Computed values

Formula & Symmetry & Theory & Remark & Formation energy [eV/atom] \\
\hline
FeRh3Ni3 & I4mm & DFT (PBEsol) & - & 0.0 \\
In8GaSi & P1 & AM05 & doubtful: it includes the strain energy of another functional's geometry & 0.1 \\
SrPb2Te3 & P-3m1, #164 & HSE06 hybrid DFT & - & -0.9 \\
Mn2IrN & P-6m2, #187 & HSE06 hybrid DFT & doubtful: it includes the strain energy of another functional's geometry & 0.8 \\
Mn2Rh3As & P-3m1, #164 & r2SCAN meta-GGA & - & -0.4 \\
Fe3PtNi4 & Pmmm, #47 & SCAN & doubtful: it includes the strain energy of another functional's geometry & -0.2 \\
SrAl2TiO6 & R32, #155 & DFT (PBEsol) & - & -2.9 \\
CoIrAl2Cu2 & C2/m, #12 & r2SCAN meta-GGA & doubtful: it includes the strain energy of another functional's geometry & -0.2 \\
PuRhGa & P-62m, #189 & DFT (PBEsol) & not the ground state & -0.7 \\
Ta3C2 & Cmcm, #63 & SevenNet-l3i5 (machine-learned potential) & - & -0.5 \\
NaLaTi2O6 & P4/mmm, #123 & DFT (PBEsol) & - & -3.2 \\
MoCu & R-3m, #166 & optB88-vdW & doubtful: it includes the strain energy of another functional's geometry & 0.3 \\
MoSeTe & P1, #1 & DFT-LDA & doubtful: it includes the strain energy of another functional's geometry & -0.4 \\
MgTl2HfTe4 & P4/nbm, #125 & TM & - & -0.6 \\
Cs2PdTeO6 & P-3m1, #164 & r2SCAN meta-GGA & - & -1.3 \\
Zn5Se4Te & P3m1, #156 & r2SCAN meta-GGA & doubtful: it includes the strain energy of another functional's geometry & -0.8 \\